Computed values

crystal & system & theory & energy relative to the unstrained cell [meV/atom] & mean in-plane stress, positive in tension [N/m] \\
\hline
MoTe₂ (molybdenum telluride) & two-dimensional crystal, +1% equibiaxial in-plane strain & LDA & 2.111 & 1.132 \\